Simulation summary

compound; system; method; remark; result
initially bare Al(111), then modified (added Br: 1.2 per nm²); recoil ejection of Br from the surface, kick along the outward normal to the Br atom, which has 1 Br-Al bond to the surface and is outermost, 0.83 nm² cell at 0 K, one trajectory after a recoil of 3.66 eV, the departing fragment being the kicked atoms with any ligands that hung on them, less any that have broken away; r2SCAN molecular dynamics; -; "KE_⊥ of the departing fragment at 17.5 fs 3.11 eV; KE_⊥ of the departing fragment at 38.52 fs 2.25 eV; KE_⊥ of the departing fragment at 61.86 fs 1.45 eV; KE_⊥ of the departing fragment at 94.65 fs 0.54 eV; KE_⊥ of the departing fragment at 147.63 fs 1.05 eV; KE_⊥ of the departing fragment at 178.79 fs 0.73 eV"
initially bare amorphous HfO2, then with 0.8 HF per nm² added; recoil ejection of HfF from the surface, single trajectory, 27.29 eV kick to the whole HfF group along the outward normal (5 Hf-O surface bonds, Hf 2.00 Å below the topmost atom), 1.19 nm² cell at 0 K, fragment taken as the kicked atoms with the ligands they carried, less any lost on the way; r2SCAN molecular dynamics; a learned potential made the glass; "KE_⊥ of the departing fragment at 10.3 fs 25.82 eV; KE_⊥ of the departing fragment at 20.8 fs 22.59 eV; KE_⊥ of the departing fragment at 31.3 fs 18.93 eV; KE_⊥ of the departing fragment at 44.8 fs 14.48 eV; KE_⊥ of the departing fragment at 58.3 fs 11.46 eV; KE_⊥ of the departing fragment at 73.3 fs 9.08 eV"